Calculated properties

ZrO$_{2}$ with the monoclinic P21/c structure and 6.25% cationic substitution by Sn, in-plane cell vectors of the polar phase's (111) plane scaled by +2% biaxial strain, own orientation of lowest energy, one special quasi-random Zr$_{30}$Sn$_{2}$O$_{64}$ cell by r2SCAN+rVV10 → ECN of Sn 6.6, average length of bonds to Sn 2.117 Å, ECN of Zr 6.7, average length of bonds to Zr 2.141 Å, ECN of O 3.4, average length of bonds to O 2.136 Å